Calculated properties

Within DFT-PBEsol, an orthorhombic PtSi(001) slab (12.0-Å-thick slab) is found to have a vacuum work function of 4.7 eV. Experimentally, PtSi (Pnma) has a work function of 4.97 eV.